## bare Cu(111) surface, ordered monolayer of the thiol C11H24S (R-SH → RS* + ½ H2, R = undecyl)
r2SCAN+rVV10 on rev-vdW-DF2 geometries results
remark: this kind of calculation missed its lab check; without the metal adatoms that real thiolates bind
energetically most favorable coverage on a per-molecule basis (out of 3.64, 4.55 and 5.21): 3.64 molecules/nm²